Simulation summary

Calculations on ZnNa4AsP in #160 with r²SCAN yield an effective mass of electrons of 0.21 m_0. Calculations on BiCuLa2S5 in #46 with r²SCAN yield an effective mass of electrons of 0.62 m_0. Calculations on AgMgRhH6 in F-43m with r2SCAN+SOC yield an effective mass of electrons of 0.58 m_0. Calculations on Al2GaP2Sb in #119 with MS2 yield an effective mass of electrons of 0.35 m_0. Calculations on In2Cd2Ag2TeSe5 in #1 with mBEEF yield an effective mass of electrons of 0.07 m_0. With r²SCAN, we obtain for CrK2H5 in #123 (remark: not the ground state; doubtful) an effective mass of electrons of 0.77 m_0. With GGA-PBEsol, we obtain for PbCu2SiSe2Te2 in C2 an effective mass of electrons of 0.41 m_0. Calculations on Rb2AgInI4 in P2/m with r²SCAN yield an effective mass of electrons of 0.47 m_0.